First-principles data

We ran optB88-vdW//rev-vdW-DF2 on the reaction MoO2(NH2)Br2* + H* → MoO2(NH2)Br* + HBr* on Mo/N-terminated β-Mo2N(001) (remark: this method puts whole depositions too far uphill) and found that its reaction energy (each species adsorbed separately) is 0.84 eV.

We ran r2SCAN+rVV10 on rescaled rev-vdW-DF2 geometries on a single Sn-for-Si substitution in the terminating Si plane of PtSi(011) (axes chosen so that b < a < c) (remark: the same calculation in rev-vdW-DF2 missed its lab check on pure metals) and found that its substitution energy (Sn taken from solid α-Sn, Si returned to solid Si) is -0.62 eV and its segregation energy (from the like site 5.1 Å deep, negative if this site is favored) is -1.56 eV.

We ran rev-vdW-DF2//r2SCAN+rVV10 on ZrCp(NMe2)3 adsorbed on bare MgO(100) (molecular adsorbate, areal density 0.71 nm⁻²) (remark: not checked against measurements; a bond of the surface opens) and found that its adsorption energy (negative if bound) is -0.83 eV.

When tricarbonyl(trimethylenemethane)ruthenium adsorbed on a full inhibitor layer of ethanol (bound by EtOH + OH* → C2H5O* + H2O; 4.1 per nm²) on amorphous TiO2 with 4.1 OH per 100 Å² of surface (lateral cell area: 1.46 nm²) is calculated with optB88-vdW//r2SCAN+rVV10 (remark: not checked against measurements; one patch of a glass that a learned potential made), the molecular adsorption energy (negative if bound) is -0.85 eV.

When a suspended 0.82 nm diameter [110]-oriented nanowire of tungsten disilicide [I4/mmm, no. 139] (18-atom W6Si12 repeat unit) is calculated with RPBE on rescaled r2SCAN geometries (remark: this method missed its lab check on elements' work functions; partly reconstructed from the ideal cut), the work function is 4.53 eV.

When the Mo interstitial (Mo_i) in 1T-hafnium disulfide (under the most favourable growth conditions for the dopant, Δμ_Mo = 0 eV relative to the elemental phase) is calculated with r2SCAN+rVV10 with HSE06 band edges (remark: a lower state may be missing; not checked against measurements), the formation energy with Fermi level at valence band top (charge +3) is -2.82 eV, the formation energy with Fermi level at valence band top (charge +2) is -2.01 eV and the formation energy with Fermi level in mid gap is -0.16 eV.

We ran ωB97X-D3(BJ) on the gas-phase abstraction IrF6 + SiCl3 → IrF5 + SiCl3F (remark: a ground state's spin is unsure) and found that its Hirshfeld charge on the Ir in the first product is 0.84 e.

We ran rev-vdW-DF2//r2SCAN+rVV10 on the removal of one surface atom as Cu(g) on initially bare Cu(111), after adsorbing 1.5 S per nm² (0.66 nm² cell) (remark: not checked against measurements; an upper bound) and found that its removal energy (at the easiest site found, with any ligands taken from the surface) is 4.09 eV.

When the displacement of 4 H2O from aqueous [Bi(H2O)8]³⁺ by one C2H4NO2⁻ anion to form [Bi(C2H5NO2)(OH)(H2O)3]²⁺ (ligand, in any protonation state: glycinate) is calculated with ωB97M-V/SMD//B3LYP-D4 with 12 explicit outer waters (remark: this method missed its lab check; the method's mean absolute error on like measurements is 1.8 log units), the log10 of the binding constant at 25 °C is 9.2 and the standard Gibbs energy of reaction at 25 °C is -52.5 kJ/mol.

When perovskite CaTiO3 ((110) film clamped to the lattice of SrRuO3, space group Pna21) is calculated with r2SCAN+rVV10 (remark: not checked against measurements), the share of O in the valence band edge is 0.94 and the share of Ti in the conduction band edge is 0.95.

We ran DFT (r2SCAN) on a Zn atom (neighbours O at 1.93, 1.96, 2.03 and 2.06 Å; nearest metal Zn at 2.97 Å; 2.26 Å from the defect) at an O vacancy (charge +2; the missing O was bonded to 1 In, 1 Ga and 1 Zn; nearest metals Zn at 2.3 Å, Ga at 2.7 Å, In at 3.0 Å, In at 3.1 Å and Ga at 3.4 Å) in amorphous InGaZnO_x (In/Ga/Zn molar ratio 2/1/2) (remark: not checked against measurements; a learned potential made the glass; without the cell's charged background, about 0.2 eV higher per unit of positive charge; with the core hole its sign may differ) and found that its initial-state Zn 1s binding-energy shift (relative to its element's mean in the defect-free film) is 0.27 eV and its initial-state Zn 1s binding-energy shift (relative to the same atom without the defect) is 0.52 eV.

When B migration by the interstitial mechanism in CuAl2 [I4/mcm] (in the slowest direction, within the (001) plane) is calculated with PBEsol + harmonic transition-state theory on rescaled r2SCAN geometries and vibrations (remark: not checked against measurements), the log10 of the diffusivity in m²/s (100 °C) is -28.0, the log10 of the diffusivity in m²/s (400 °C) is -18.4, the log10 of the diffusivity in m²/s (800 °C) is -13.9, the activation energy of diffusion (Arrhenius slope at 400 °C) is 1.60 eV and the log10 of the diffusion prefactor D0 in m²/s (400 °C) is -6.4.